| compound | system | theory | remark | result |
|---|---|---|---|---|
| solid Ti(C5H10NO2)4 (C5H10NO2 has SMILES CCN(CC)C(=O)[O-]) | molecular crystal in P21/c with Z = 4 in the primitive cell, ordered approximant of a disordered structure | r2SCAN+rVV10//rev-vdW-DF2 | the same calculation in rev-vdW-DF2 missed its lab check on differences between like compounds; a free molecule wasn't fully relaxed | static sublimation energy (no vibrations) 213.0 kJ/mol; sublimation enthalpy at 298 K (estimated as the static energy minus 2RT) 208.0 kJ/mol |
| the sublimation 1/2 Zn2(C10H12NO)2(Et)2(s) → ZnC12H17NO(g) (C10H12NO has SMILES CC(C)N=c1cccccc1[O-]) | molecular crystal, space group P-1, 1 formula unit per primitive cell | r2SCAN+rVV10//rev-vdW-DF2 | the same calculation in rev-vdW-DF2 missed its lab check on differences between like compounds | static sublimation energy (no vibrations) 133.1 kJ/mol; sublimation enthalpy at 298 K (estimated as the static energy minus 2RT) 128.1 kJ/mol |
| solid Zr(C11H19O4)2(OtBu)2 (C11H19O4 has SMILES CC(C)(C)OC(=O)C=C([O-])OC(C)(C)C) | molecular crystal in P-1 with Z = 4 in the primitive cell, ordered approximant of a disordered structure | r2SCAN-D4//rev-vdW-DF2 | the same calculation in rev-vdW-DF2 missed its lab check on differences between like compounds | static sublimation energy (no vibrations) 138.2 kJ/mol; sublimation enthalpy at 298 K (estimated as the static energy minus 2RT) 133.2 kJ/mol; D4 dispersion part of the static sublimation energy 101.4 kJ/mol |
| solid Nb(NEt2)5 | molecular crystal, space group P1, 3 formula units per primitive cell | PBE0-D4//rev-vdW-DF2 | the same calculation in rev-vdW-DF2 missed its lab check on differences between like compounds | static sublimation energy (no vibrations) 108.9 kJ/mol; sublimation enthalpy at 298 K (estimated as the static energy minus 2RT) 103.9 kJ/mol; D4 dispersion part of the static sublimation energy 132.4 kJ/mol |
| solid Ag(C10H10F7O2)(PEt3) (C10H10F7O2 has SMILES CC(C)(C)C(=O)C=C([O-])C(F)(F)C(F)(F)C(F)(F)F) | molecular crystal, space group Pbcn, 8 formula units per primitive cell | rev-vdW-DF2 | this method missed its lab check on differences between like compounds; this functional's sublimation energies depend on the pseudopotentials | static sublimation energy (no vibrations) 140.8 kJ/mol; sublimation enthalpy at 298 K 137.2 kJ/mol; energy to separate the crystal into unrelaxed molecules 156.1 kJ/mol; energy change of a free molecule on relaxing from its shape in the crystal -15.2 kJ/mol |
| solid In(C5H10NOS)3 (C5H10NOS has SMILES CCN(CC)C(=O)[S-]) | molecular crystal, space group P-1, 2 formula units per primitive cell | rev-vdW-DF2 | this method missed its lab check on differences between like compounds; this functional's sublimation energies depend on the pseudopotentials | static sublimation energy (no vibrations) 191.3 kJ/mol; sublimation enthalpy at 298 K 186.9 kJ/mol; energy to separate the crystal into unrelaxed molecules 203.0 kJ/mol; energy change of a free molecule on relaxing from its shape in the crystal -11.7 kJ/mol |
| sublimation Cu2(C8H17N2O)2(s) → Cu2(C8H17N2O)2(g) (C8H17N2O has SMILES COC(=NC(C)C)[N-]C(C)C) | molecular crystal in the P-1 structure, primitive cell of 4 formula units | r2SCAN+rVV10//rev-vdW-DF2 | the same calculation in rev-vdW-DF2 missed its lab check on differences between like compounds | static sublimation energy (no vibrations) 152.0 kJ/mol; sublimation enthalpy at 298 K (estimated as the static energy minus 2RT) 147.1 kJ/mol |
| solid In(C6H14PSe2)3 (C6H14PSe2 has SMILES CC(C)P(=[Se])([Se-])C(C)C) | molecular crystal, SG P21/c, 4 f.u./primitive cell, hypothetical packing modeled on the Ga analog | r2SCAN-D4//rev-vdW-DF2 | the same calculation in rev-vdW-DF2 missed its lab check on differences between like compounds | static sublimation energy (no vibrations) 156.0 kJ/mol; sublimation enthalpy at 298 K (estimated as the static energy minus 2RT) 151.1 kJ/mol; D4 dispersion part of the static sublimation energy 120.2 kJ/mol |